DFT results

When a neutral V_As center in triclinic SrBiAsO₅ (space group #2) (32-site supercell) is calculated with r2SCAN+D3(BJ) (remark: doubtful), the theoretical largest spacing between adjacent energy levels near the Fermi level is 2.066 eV.
When a Cl_Se center in orthorhombic ordered BaSe₀.₅Te₀.₅ (space group #59) (1/8 substitution) is calculated with SevenNet-l3i5+D3(BJ) (machine-learned potential), the substitution energy E_sub is -1.1 eV.
We ran r2SCAN+rVV10 on an orthorhombic NbNiB₂(001) slab (space group #62) (4.1 Å slab) and found that its D(E) averaged from about 0.2 eV below to about 0.2 eV above E_F is 0.581 states/eV per atom.
When a neutral Al vacancy (site 3 of 6) in ScInAl6N8 (space group P3m1) (48-atom cell, from the pure elements) is calculated with DFT-PBEsol, the formation energy E_f is 9.2 eV.
We ran DFT-HSE06 on a neutral Alᵢ center in monoclinic ordered Ga₀.₈Al₀.₂As₀.₆Sb₀.₄ (space group #8) (vs. pure elements, 30 atoms/cell) (remark: doubtful: it includes the strain energy of another functional's geometry) and found that its formation energy E_f is 3.0 eV.
When a Ni_Mo center in scheelite-type strontium molybdate(VI) (1/4 substitution) is calculated with DFT-HSE06, the theoretical largest spacing between adjacent energy levels near the Fermi level is 1.810 eV, the theoretical energy of the lowest unoccupied state relative to the highest occupied state is 1.810 eV, the M_tot per cell is 4 μ_B and the highest spin magnetic moment among all atomic sites is 1.204 μ_B.
When an orthorhombic La₂STe₂(110) slab (space group #36) (8.7 Å slab) is calculated with DFT-PBEsol, the surface formation energy is 0.7 J m-2.
We ran vdW-DF-C09 on the (001) surface of CoPt4Cu5 (space group P-1) (11.3 Å film) and found that its workfunction is 5.2 eV.
We ran DFT-PBEsol on tetragonal Nb₃In (space group #123) and found that its D(E) averaged from about 0.2 eV below to about 0.2 eV above E_F is 0.631 states/eV per atom.
We ran DFT-HSE06 on a Ru_Ga center in rhombohedral MnGa₄ (space group #166) (1/24 substitution) and found that its D(E) averaged from about 0.4 eV below to about 0.4 eV above E_F is 0.247 states/eV per atom, its spin polarization P close to the Fermi level is 6.75 %, its M_tot per cell is 0.499 μ_B and its highest spin magnetic moment among all atomic sites is 2.747 μ_B.
When a P_S center (6-fold site) in orthorhombic ordered Rb₀.₅K₀.₅AuS (space group #38) (1/8 substitution) is calculated with DFT (LDA) (remark: doubtful: it includes the strain energy of another functional's geometry), the substitution energy E_sub is 1.8 eV.
We ran DFT-HSE06 on rutile molybdenum(IV) oxide (space group #136) and found that its total magnetic moment per atom is 0.7 μB/atom.
We ran PBEsol+DMFT on a Cl_O center (next to 1 Mg and 2 Ni) in monoclinic Mg₂Ni₃O₈ (space group #12) (1/16 substitution) and found that its maximum PM-phase persistent d-shell moment is 0.304 μ_B and its maximum short-time (τ = 0) d-shell moment is 1.237 μ_B.
We ran r2SCAN+D4 on a tetragonal Au₅Ag₄(100) slab (space group #139) (8.6 Å slab) (remark: doubtful) and found that its workfunction is 4.6 eV.
When a tetragonal V₃Si₂(100) slab (space group #127) (6.3 Å slab) is calculated with MS1 (remark: doubtful: it includes the strain energy of another functional's geometry), the surface formation energy is 2.8 J m-2.
We ran DFT (LDA) on Ag substituting for Ni (next to 9 Ni and 3 Si) in Ni5Si (space group P-62m) (1 in 30) (remark: doubtful: it includes the strain energy of another functional's geometry) and found that its substitution energy E_sub is 1.4 eV.
When a monoclinic NaErCl₄(001) slab (space group #13) (6.8 Å slab) is calculated with DFT-PBEsol, the total magnetic moment per atom is 0.5 μB/atom.
We ran LDA (VWN) on trigonal Hf₃S₄Se₂ (space group #157) and found that its theoretical energy gap is 0.7 eV.
We ran DFT-r2SCAN on an ultrathin sheet of ordered In₀.₇₅Ga₀.₂₅Te₀.₅Se₀.₅ and found that its E_f is -0.5 eV atom⁻¹.
We ran OFR2 on hexagonal Pt₃In (space group #194) (remark: doubtful: it includes the strain energy of another functional's geometry) and found that its E_f is -0.4 eV atom⁻¹.
When the (11-20) surface of Ta3AsP2 (space group P-6m2) (6.6 Å film) is calculated with DFT-PBEsol, the IP is 4.7 eV.
We ran HISS on a monoclinic ordered Cd₀.₄Zn₀.₆S(010) slab (space group #8) (3.9 Å slab) and found that its E_vac − E_CBM is 3.1 eV.
When a rhombohedral Sc₂Pd₃Sn₂(112̄0) slab (space group #160) (6.8 Å slab) is calculated with r2SCAN+SOC (remark: doubtful: it includes the strain energy of another functional's geometry), the surface formation energy is 1.3 J m-2.
When a neutral Ge vacancy in PdAl6Ge2 (space group P31m) (27-atom cell, from the pure elements) is calculated with DFT-r2SCAN (remark: doubtful: it includes the strain energy of another functional's geometry), the formation energy E_f is 0.5 eV.
When rhombohedral Pd₅Sn (space group #155) is calculated with SevenNet-l3i5 (machine-learned potential) (remark: without LO-TO splitting), the maximum zone-center phonon frequency (no LO-TO splitting) is 186 cm⁻¹.
When a rhombohedral PbSnSSe(101̄0) slab (space group #166) (4.8 Å slab) is calculated with rSCAN (remark: doubtful: it includes the strain energy of another functional's geometry), the surface formation energy is 0.2 J m-2.
We ran DFT-PBEsol on orthorhombic SrPdNiAl₅ (space group #44) and found that its θ_D from elastic constants is 425.1 K.
We ran PET-OMat-S (machine-learned potential) on monoclinic Y₂CoGa₂ (space group #12) and found that its modulus of rigidity (Hill average) is 29.01 GPa, its modulus of elasticity (Hill average) is 77.42 GPa, its Poisson's ratio (Voigt–Reuss–Hill average) is 0.334, its polycrystalline longitudinal elastic wave velocity v_l is 4.376 km s⁻¹, its S-wave velocity of the polycrystalline material is 2.183 km s⁻¹ and its θ_D from elastic constants is 266.3 K.
We ran DFT (LDA) on a tetragonal MgNiP(100) slab (space group #129) (5.6 Å slab) and found that its workfunction is 4.4 eV.
When orthorhombic RaSr₃S₄ (space group #65) is calculated with GAM, the E_f is -1.8 eV atom⁻¹.
When Rb substituting for K (6-fold site) in K3ReH6 (space group Fm-3m) (1 in 12) is calculated with r2SCAN0 (remark: doubtful), the theoretical largest spacing between adjacent energy levels near the Fermi level is 2.391 eV and the theoretical energy of the lowest unoccupied state relative to the highest occupied state is 2.391 eV.
When a hexagonal Ti₂Ta(101̄1) slab (space group #191) (9.1 Å slab) is calculated with EAM (force field) (remark: doubtful: the cells may differ in a second way, such as a distortion that only some of them made, so their differences needn't come from the stated change), the surface formation energy is 1.4 J m-2.